Compound; Case; Method; Remark; Result
adsorbate-free Ag(111) surface; ordered monolayer of the carboxylic acid C5H10O2 (R-COOH → RCOO* + ½ H2, R = butyl), grafting density 3.97 molecules/nm², 2 per simulation cell; rev-vdW-DF2; not checked against measurements; "monolayer formation energy per molecule from the uncoated substrate and the vapor (negative values favorable) -0.56 eV; monolayer formation energy per unit area from the uncoated surface and the gas (negative if favourable) -2.2 eV/nm²; work function of the surface without the monolayer 4.80 eV"
bare Mo(110); ordered monolayer of the carboxylic acid C11H5F17O2 (R-COOH → RCOO* + ½ H2, R = 1H,1H,2H,2H-perfluorodecyl), 2.86 molecules per nm², 1 per cell; rev-vdW-DF2; "not checked against measurements; a carboxylate has bent over, and binds through its carbon too"; "monolayer formation energy per molecule from the uncoated substrate and the vapor (negative values favorable) -2.92 eV; monolayer formation energy per unit area from the uncoated surface and the gas (negative if favourable) -8.3 eV/nm²"
bare Cu2O(111) surface; ordered monolayer of C6H6O (R-OH → RO* + H*, R = phenyl, H* on a surface anion), grafting density 4.84 molecules/nm², 3 per simulation cell; r²SCAN+rVV10 on rev-vdW-DF2 geometries; "not checked against measurements; a non-stoichiometric surface may be more stable; not every molecule is bonded to the surface; protons moved, so the layer isn't quite the equation's product; includes a rearrangement of the surface"; monolayer formation energy per molecule from the uncoated substrate and the vapor (negative values favorable) -1.35 eV
bare monoclinic ZrO2(-111); ordered monolayer of the thiol C12H10S (R-SH → RS* + H*, R = biphenyl-4-yl, H* on a surface anion), 2.25 molecules per nm², 1 per cell; r²SCAN+rVV10 on rev-vdW-DF2 geometries; not checked against measurements; monolayer formation energy per molecule from the uncoated substrate and the vapor (negative values favorable) -2.50 eV
bare Cu(111); ordered monolayer of the thiol C11H22S (R-SH → RS* + ½ H2, R = undec-10-enyl), 5.21 molecules per nm², 2 per cell; r²SCAN+rVV10 on rev-vdW-DF2 geometries; "not checked against measurements; without the metal adatoms that real thiolates bind"; monolayer formation energy per molecule from the uncoated substrate and the vapor (negative values favorable) -2.20 eV
adsorbate-free Ru(0001) surface; ordered monolayer of the thiol C12H10S (R-SH → RS* + ½ H2, R = biphenyl-4-yl), grafting density 3.97 molecules/nm², 2 per simulation cell; rev-vdW-DF2; not checked against measurements; "monolayer formation energy per molecule from the uncoated substrate and the vapor (negative values favorable) -2.83 eV; monolayer formation energy per unit area from the uncoated surface and the gas (negative if favourable) -11.2 eV/nm²; work function of the surface without the monolayer 5.34 eV"
bare TiN(100) surface; ordered monolayer of the thiol C18H38S (R-SH → RS* + ½ H2, R = octadecyl), grafting density 4.48 molecules/nm², 2 per simulation cell; rev-vdW-DF2; not checked against measurements; "monolayer formation energy per molecule from the uncoated substrate and the vapor (negative values favorable) -2.68 eV; monolayer formation energy per unit area from the uncoated surface and the gas (negative if favourable) -12.0 eV/nm²; work function of the surface without the monolayer 3.19 eV"
adsorbate-free W(110) surface; ordered monolayer of the phosphonic acid C6H7O3P (R-PO(OH)2 → RPO3* + H2, R = phenyl), grafting density 4.72 molecules/nm², 2 per simulation cell; BEEF-vdW on rev-vdW-DF2 geometries; not checked against measurements; "monolayer formation energy per molecule from the uncoated substrate and the vapor (negative values favorable) -3.19 eV; work function of the surface without the monolayer 5.06 eV"